Calculated properties

r2SCAN meta-GGA gives Cu₂AgZn (#59) an interband ε2 (3 eV) of 4.9 and an interband ε2 (5 eV) of 4.2.